First-principles data

[PET-OMat-S (machine-learned potential)] Mo-Cr compound Mo4Cr3 (space group #139): G_Hill = 96.98 GPa, Hill Young's modulus E_H = 255.7 GPa, C11 = 409.1 GPa, C12 = 137.2 GPa, C13 = 150.4 GPa, C33 = 413.3 GPa
[DD-r2SCANH] Na2AgTlCl6 (sodium silver thallium chloride) (space group #146), lead substitutional on thallium (Pb_Tl), 1 in 4: calculated largest energy gap near the Fermi level = 2.196 eV, largest on-site spin moment = 0.122 μB
[rev-vdW-DF2] PdLaGe2Si, (100)-oriented slab, about 11 Å thick (on the ordered crystal's own axes), with Y for the outermost La: WF = 4.2 eV
[PET-OMat-S (machine-learned potential)] Y-Pt-In compound Y3PtIn5 (space group #189): G_Hill = 39.12 GPa, Hill Young's modulus E_H = 98.42 GPa, C11 = 109.6 GPa, C12 = 42.32 GPa, C13 = 50.27 GPa, C33 = 105.1 GPa
[rVV10] Zr3S2Se3Te (space group #8), free-standing 2D crystal, 2 layers: cleavage energy = 0.4 J m⁻²
[r2SCAN] Nb-Ru-Pt compound NbRuPt2 (space group #123), copper substitutional on platinum (Cu_Pt), 6.25% Cu: unit-cell parameter a = 3.854 Å, c = 4.055 Å, average nearest-neighbor distance at the 12-coordinate dopant site = 2.746 Å, ΔV_atom/V_atom = -0.552 %
[r2SCAN+SOC] Y-Pd-Sn compound YPd2Sn (space group #225), (110) slab, 9.5 Å film: surface energy = 1.1 J m⁻²
[PBEsol] SrRh6As4 (strontium rhodium arsenide) (space group #187), bismuth substitutional on arsenic (Bi_As) (9-fold site), 1 in 12: DOS within ~0.4 eV of E_F = 0.484 states/eV per atom
[HSE06] Sr-Rh-Zn compound SrRh2Zn (space group #166), (11-20) slab, 10.9 Å film: DOS within ~0.2 eV of E_F = 0.466 states/eV per atom
[PBEsol] SrCaNiSi3 (strontium calcium nickel silicide) (space group #189): V/N = 20 A^3/atom
[PBEsol] SnSi5C6 (space group R3): formation energy = -0.1 eV atom⁻¹
[r2SCAN+rVV10] BaCuCrTe3 (space group P21/m), (010) surface, 10.5 Å film: largest on-site spin moment = 3.414 μB
[r2SCAN] Pt4GaSi (platinum gallium silicide) (space group #123), copper substitutional on gallium (Cu_Ga), 1 in 4: DOS within ~0.4 eV of E_F = 0.266 states/eV per atom
[LDA] K4Ru2OCl10 (potassium μ-oxo-bis(pentachlororuthenate(IV))) (space group #139), calcium substitutional on potassium (Ca_K) (12-fold site), 25% Ca: total spin magnetic moment of the cell = 1 μB, largest on-site spin moment = 0.327 μB
[HSE06] Lu4Hf3O12 (lutetium hafnium oxide) (space group #2): formation energy = -3.7 eV atom⁻¹
[PBEsol] MoTiSi2C4 (space group #156), neutral carbon-on-silicon antisite defect (C_Si) (site 2 of 2), 32-atom cell: DOS within ~0.4 eV of E_F = 0.369 states/eV per atom
[HSE06] Mg12In3Bi (space group P4/mmm), neutral Mg vacancy (site 1 of 5), 32-atom cell: DOS within ~0.4 eV of E_F = 0.360 states/eV per atom
[r2SCAN+SOC] Y5Bi4S (space group I4/m), (001) surface, 9.2 Å film (remark: doubtful: it includes the strain energy of another functional's geometry): surface energy = 0.5 J m⁻²
[r2SCAN+D3(BJ)] VW3Se5Te3 (space group #6): DOS within ~0.4 eV of E_F = 0.376 states/eV per atom
[HISS] CdZnS2, (110) film, about 10 Å thick ({21-30} on the underlying hexagonal axes), with O for the outermost S: calculated smallest valence-to-conduction band gap at the same k-point = 3.533 eV
[PBEsol] Fe-Co-Pt compound Fe4Co7Pt3 (space group #99), silver substitutional on iron (Ag_Fe) (site 1 of 4), 12.5% Ag: DOS within ~0.4 eV of E_F = 0.958 states/eV per atom, spin polarisation near the Fermi level = -54.23 %, total spin magnetic moment of the cell = 45.79 μB, largest on-site spin moment = 2.830 μB
[r2SCAN] Fe2Bi3SbF16 (space group Cm): magnetization M = 0.4 μB/atom
[mBEEF] BaIrGaO6 (space group P312), neutral H interstitial, 27-atom cell: DOS within ~0.4 eV of E_F = 0.514 states/eV per atom
[HSE06+D3] P2Se3 (diphosphorus triselenide) (space group #14): density = 3.719 g/cc, average nearest-neighbor distance ⟨d_NN⟩ = 2.269 Å, unit-cell parameter a = 4.589 Å, lattice parameter b = 10.33 Å, c = 12.12 Å, lattice angle β of the conventional cell = 111.7 °
[rev-vdW-DF2] InAu7Ge2 (indium gold germanide) (space group #139): DOS within ~0.4 eV of E_F = 0.345 states/eV per atom
[mTASK] Sn2Se3 (tin sesquiselenide) (space group #166), free-standing 2D crystal, 1 layer: DOS within ~0.2 eV of E_F = 0.277 states/eV per atom
[SCAN+rVV10] K2Rb2CdP2 (potassium rubidium cadmium phosphide) (space group #160): V/N = 37 A^3/atom
[r2SCAN+D3(BJ)] NbSn2S6 (space group C2/m), In substituting for Sn, 1 in 12 (remark: doubtful: the cells may differ in a second way, such as a distortion that only some of them made, so their differences needn't come from the stated change): DOS within ~0.4 eV of E_F = 0.235 states/eV per atom
[OFR2] MgScZn3 (space group Cmcm), (001) surface, 8.7 Å film: WF = 4.2 eV
[HSE06] Hf-Pd-Zn compound HfPd6Zn5 (space group #65), neutral zinc-on-palladium antisite defect (Zn_Pd) (next to 2 Hf, 4 Pd and 6 Zn), 36-atom cell: DOS within ~0.4 eV of E_F = 0.281 states/eV per atom
[HISS] InNiO3 (indium nickel oxide) (space group #161), (11-20) slab, 7.8 Å film: E_vac − E_CBM = 6.3 eV
[HSE12] Al2Ga2NP3(11-20) slab (space group #156), 9.2 Å film: calculated smallest valence-to-conduction band gap at the same k-point = 2.663 eV